PW91 predicts that a (1 0 0)-oriented ZrPtGe2 surface [Pmn21, orthorhombic] (6.2 Å thick film) has a work function φ of 4.2 eV.